- layered hexagonal ZnO co-doped with 16.7 cat% Na and 16.7 cat% In, held flat, σ = 0, single SQS configuration, Zn32Na8In8O48: GGA-PBEsol (remark: not checked against measurements) lattice constant a 3.545 Å, lattice constant c 4.500 Å
- zincblende ZnO with 25% Mn cation substitution, σ = 0, single SQS configuration, Zn36Mn12O48: r2SCAN+rVV10 (remark: not checked against measurements; an electronic state is unsure) lattice constant a 4.584 Å
- layered hexagonal GaN co-doped with 37.5 cat% Mg and 12.5 cat% W, held flat, σ = 0, single SQS configuration, Ga24Mg18W6N48: r2SCAN+rVV10 (remark: not checked against measurements; an electronic state is unsure) lattice constant a 3.442 Å, lattice constant c 4.511 Å
- rutile TiO2 with 1 Gd for Ti and 1 F for O in 16 formula units, lowest arrangement found, stress-free, space group Cm, the ideal rutile cell's axes a ≤ b: GGA-PBEsol (remark: not checked against measurements; the rutile cell can't hold a distortion that may lower it) lattice constant a 4.619 Å, lattice constant b 4.623 Å, lattice constant c 2.993 Å, volume per formula unit 31.95 Å³, largest deviation of a cell angle from 90° 1.3 degrees
- Hf0.5Zr0.5O2:(Ga,P) in the polar Pca2₁ phase, on 3.12% and 3.12% of cation sites respectively, σ = 0, single SQS configuration, Hf15Zr15GaPO64: GGA-PBEsol (remark: not checked against measurements) lattice constant a 5.256 Å, lattice constant b 5.030 Å, lattice constant c 5.058 Å
- layered hexagonal (held flat) AlN with Be on 16.7% of the cation sites and Ge on 16.7% of the cation sites, stress-free, one quasi-random Al32Be8Ge8N48 cell: r2SCAN+rVV10 (remark: not checked against measurements) lattice constant a 3.215 Å, lattice constant c 4.290 Å
- Sr-site co-substituted SrTiO3 perovskite (1 Bi + 1 Na, 8-f.u. cell), most stable configuration found, fully relaxed, P1 symmetry, pseudocubic a ≤ b ≤ c: r2SCAN+rVV10 (remark: not checked against measurements; functionals give different space groups) lattice constant a 3.871 Å, lattice constant b 3.879 Å, lattice constant c 3.933 Å, volume per formula unit 59.06 Å³, mean bond angle at the anions that join octahedra 167.6 degrees, largest deviation of a cell angle from 90° 0.1 degrees
- perovskite BaTiO3 with 2 K for Ba and 2 Ta for Ti in 8 formula units, one quasi-random cell, stress-free, space group Cm, pseudocubic axes a ≤ b ≤ c: GGA-PBEsol (remark: not checked against measurements) lattice constant a 3.987 Å, lattice constant b 3.987 Å, lattice constant c 4.020 Å, volume per formula unit 63.92 Å³, mean bond angle at the anions that join octahedra 173.3 degrees, largest deviation of a cell angle from 90° 0.1 degrees
- Ni4W in I4/m, no. 87: r2SCAN meta-GGA lattice constant a 5.6816 Å, lattice constant c 3.5169 Å [experiment: a = 5.74, c = 3.56 Å (D1a)]
- rutile TiO2 with 1 Ti replaced by Sc and 1 by V in a supercell of 16 formula units, most stable configuration found, cell and ions fully relaxed, Cm symmetry, ideal rutile axes (a ≤ b): GGA-PBEsol (remark: not checked against measurements) lattice constant a 4.604 Å, lattice constant b 4.604 Å, lattice constant c 2.949 Å, volume per formula unit 31.26 Å³, largest deviation of a cell angle from 90° 0.2 degrees
- layer-ordered wurtzite AlN with dopants filling adjoining basal planes in succession (Mg on 25% and Hf on 25% of all cation sites), Al24Mg12Hf12N48 supercell, cell shape and volume relaxed to zero stress: r2SCAN meta-GGA (remark: not checked against measurements) lattice constant a 3.269 Å, lattice constant c 5.241 Å
- rocksalt MgO with 2 Mg replaced by Cd in a supercell of 16 formula units, one quasi-random cell, stress-free, space group Fmmm, pseudocubic axes a ≤ b ≤ c: GGA-PBEsol (remark: not checked against measurements) lattice constant a 4.288 Å, lattice constant b 4.288 Å, lattice constant c 4.288 Å, volume per formula unit 19.71 Å³, largest deviation of a cell angle from 90° 0.2 degrees